Computed values

At the DFT-r2SCAN level, Ca2CuWO6 (space group C2/m) shows a maximum local spin moment of 0.673 μB. According to HSE06+D3(BJ), vanadium tribromide (VBr3) (space group C2/m) (in the unit cell of VCl3) has a maximum local spin moment of 1.867 μB. At the DFT-PBEsol level, BaVCl6 (space group R-3) (120° spin-spiral state) shows a maximum local spin moment of 0.992 μB and an energy relative to the ferromagnetically initialized solution of 31.51 meV per V atom. According to PBEsol+SOC, LiY2RuO6 (space group C2/m) (under 20 GPa) has a maximum local spin moment of 1.836 μB and a largest magnitude of the atomic orbital moment μ_L of 0.026 μB. At the DFT-PBEsol level, KNp2Te6 (space group Immm) (remark: doubtful: the k-mesh, or the interpolation on it, may be too coarse) shows a maximum local spin moment of 3.406 μB. At the DFT-HSE06 level, CaNiO3 (space group Pm-3m) (remark: doubtful) shows a maximum local spin moment of 0.777 μB and a Poisson's ratio (Voigt–Reuss–Hill average) of 0.336. According to DFT-HSE06, YTiF6 (space group Fm-3m) ((110) biaxial strain, ε = +0.5%) has a maximum local spin moment of 0.906 μB. According to DFT-HSE06, Rb3NiO2 (space group P42/mnm) (+2.25% [110] uniaxial strain) has a maximum local spin moment of 0.949 μB.